Calculated properties

Within strained cells' levels (r2SCAN, without spin-orbit coupling), AgInTe2 (space group I-42d) (temperature: 900, bands: hse06, carriers: holes, doping: 19) is found to have a deformation potential constant for holes of 2.8 eV.

Sr4HgSi (strontium mercury silicide) (space group #31) was studied in r2SCAN, where its G equals 12 GPa and its elastic modulus (E) equals 32 GPa.